Crystal	Space group	Method	Remark	Result
orthorhombic Al2YLuO6	Pmc21	r2SCAN meta-GGA	-	enthalpy of formation -3.6 eV/atom
Mg3Ni4O8	R-3m	r2SCAN+U	-	magnetic moment 0.0 μ_B/atom
cubic Be31MoC16	I-43m	r2SCAN meta-GGA	-	enthalpy of formation -0.1 eV/atom
monoclinic Na3BO4(102)	P21/c	r2SCAN meta-GGA	-	surface energy σ 0.5 J/m^2
orthorhombic IrCoGe2(101)	Pmn21	RPBE	relaxed again to an a axis 7% longer than its try's	H adsorption energy (RPBE) -0.46 eV; S adsorption energy (RPBE) -1.20 eV; hydrogen adsorption energy minus sulfur adsorption energy calculated with the RPBE functional 0.74 eV
triclinic GaO2H2Cl	P1	HSE06 hybrid DFT	-	theoretical energy gap 4.8 eV
rhombohedral ZrZnO3	R-3	r2SCAN meta-GGA	-	magnetic moment 0.0 μ_B/atom
trigonal Ti8Rb3O8N4	P-3m1	r2SCAN meta-GGA	-	magnetic moment 0.0 μ_B/atom